DFT results

hexagonal BaHOBr (P63mc), at the lattice parameters of SrHOBr by optB88-vdW → shear modulus (Hill average) 8.99 GPa, Young's modulus (Hill average) 25.65 GPa, elastic constant C11 67.23 GPa, elastic constant C12 59.89 GPa, elastic constant C13 42.03 GPa
orthorhombic AlAg3Cu4 (Pmm2) by PET-OMat-S (machine-learned potential) → shear modulus (Hill average) 25.66 GPa, Young's modulus (Hill average) 71.58 GPa, Poisson's ratio (Hill average) 0.395, longitudinal speed of sound in a polycrystal 4.117 km/s, transverse speed of sound in a polycrystal 1.718 km/s, elastic Debye temperature 237.6 K
Re3Si (Fm-3m) by r²SCAN → volume 14.0 Å³ per atom
Rb2MnBr4 (Fmmm), -2% uniaxial strain along [001] by GGA-PBEsol → net moment 0.00 μB per atom
monoclinic Sc3SbSe2Te4 (Pm) by r2SCAN+D3(BJ) → mean distance from the Sc site to its 6 nearest neighbours 2.849 Å
monoclinic La2Cu2Au3 (C2/m), pressure: 1 GPa by PET-OMAD-S (machine-learned potential) → volume 19.9 Å³ per atom
monoclinic Li2AgTaSeS3 (Cc) by r²SCAN (remark: doubtful) → mean electron mass 3.19 electron masses
monoclinic Na2Li2IrO4 (C2/m) by PET-OMat-S (machine-learned potential) → volume 11.6 Å³ per atom
C16H20Te2 (P-1) by HSE06+D3(BJ) → volume 10.1 Å³ per atom
trigonal Sc2CuGeO5 (P3m1) by r2SCAN+rVV10 → net moment 0.11 μB per atom
monoclinic Mg2Ni2Si3 (C2/m) by r²SCAN → volume 13.9 Å³ per atom
CdHg3Te4 (I-42m), +2% biaxial strain in the (100) plane by r2SCAN+rVV10 → energy relative to the unstrained cell 2.843 meV/atom, mean in-plane stress, positive in tension 0.662 GPa
LaYO3 (P3m1) by GGA-PBEsol → lattice constant a 3.779 Å, lattice constant c 5.912 Å, density 6.263 g/cm³, mean distance to the nearest neighbour 2.308 Å
tetragonal ordered Ba0.25Ca0.75S (P4/mmm), at the lattice parameters of BaSr3S4 by GGA-PBEsol → bulk modulus 33 GPa
tetragonal Nb5Mn (P4/mmm), uniaxial strain ε = +2% along [100] by MS-B86bl → density of states within about 0.2 eV of the Fermi level 0.957 states/eV per atom
trigonal BaFeSeO6 (P312) by HSE06 → energy of formation -1.47 eV per atom
Lu2S3 (R-3m) by r2SCAN+D3(BJ) → mean electron mass 0.58 electron masses
rhombohedral ordered AlP0.75As0.25 (R3m) by GFN1-xTB (tight binding) → volume 21.5 Å³ per atom
rhombohedral Ru3Sn4 (R-3m) by HSE06 → calculated band gap 0.00 eV
RuPd2Si4 (R-3m) by LDA → calculated band gap 0.00 eV
Nb4Si2BC (P312) by MACE-MPA-0 (machine-learned potential) → energy of formation -0.58 eV per atom
orthorhombic Li6TaBiO8 (Fmm2), uniaxial strain ε = -3% along [010] by r²SCAN → calculated band gap 2.66 eV
trigonal Fe5Si (P-3m1), ε_biax = +1% in the (0001) plane by LDA → calculated band gap 0.00 eV
monoclinic ordered MnSi0.5Ge0.5 (P21) by r²SCAN → density of states within about 0.2 eV of the Fermi level 0.363 states/eV per atom, spin polarisation near the Fermi level -28.12 %, shear modulus (Hill average) 91.32 GPa, Young's modulus (Hill average) 224.7 GPa, largest spin moment on one atom 2.447 μB, Poisson's ratio (Hill average) 0.230
tetragonal KCaBi (P4/nmm) by PET-OMAD-S+D3(BJ) (machine-learned potential) (remark: without LO-TO splitting) → top optical phonon 203 cm⁻¹
monoclinic CrPt3Te8 (C2/m) by vdW-DF-cx → net moment 0.24 μB per atom
tetragonal La3AgN3 (P4/mmm) by MACE-MPA-0 (machine-learned potential) → elastic constant C44 41.26 GPa, Poisson's ratio (Hill average) 0.286, longitudinal speed of sound in a polycrystal 4.708 km/s, transverse speed of sound in a polycrystal 2.576 km/s, elastic Debye temperature 321.5 K
tetragonal SrCu2SiS4 (P-421m) by mTASK → density of states within about 0.4 eV of the Fermi level 0.497 states/eV per atom
monoclinic Ni3Zn2PtCu9 (Cm) by PET-OMat-S (machine-learned potential) → energy of formation -0.08 eV per atom
Sc2Bi2Sb2Se9 (Cm) by r2SCAN+D3(BJ) → hole mass (harmonic mean over directions) 0.361 m_e
tetragonal Co2FePd (P4/nmm) by HISS → density of states within about 0.2 eV of the Fermi level 0.310 states/eV per atom, spin polarisation near the Fermi level -40.43 %, largest spin moment on one atom 3.252 μB
rhombohedral Fe4CoIn2 (R-3m) by GGA-PBEsol → net moment 1.44 μB per atom